First-principles data

[r²SCAN] ZrTiSn2S8, atomically thin sheet: mixing enthalpy ΔH_mix with respect to ZrSnS4 and TiSnS4 in the same 2D structure = 3.758 meV atom⁻¹